Simulation summary

| Crystal | Symmetry | System | Method | Calculated band-gap energy [eV] |
|---|---|---|---|---|
| LaYO2 | R-3m | - | rVV10 | 0.00 |
| (100) Ca4LaSe5 surface | I4/mmm | d_slab = 8.3 Å | HSE06 | 0.00 |
| PtSSe | C2/m | freestanding sheet, 3-layer slab | r2SCAN+D3(BJ) | 0.75 |
| ScPdP | Pnma | - | vdW-DF-C09 | 0.00 |
| Co3Nb4Rh | Fmm2 | - | mBEEF | 0.00 |
| Ge3NiPt2Ti3 | P3m1 | - | HSE06 | 1.19 |
| (100) Br2Cl2MgRb2 surface | I4/mmm | d_slab = 12.5 Å | HSE06 | 4.89 |
| As2SiSr | - | (110)-oriented film, thickness ≈ 10 Å, indices referred to the ordered cell, P substituted for the outermost As | HSE06 | 1.75 |
| AuCa6Sb2 | P-62m | - | HISS | 0.00 |
| CoRhF6 | R-3 | (11-20) surface, 5.0 Å film | PBEsol | 0.00 |
| Ti3MoCo2 | - | (101) film, about 9 Å thick ({310} on the underlying cubic axes), with Rh for the outermost Co | PBEsol | 0.00 |
| Ag4Hg2SSe3Sn2Te4 | Cm | - | PBEsol | 0.00 |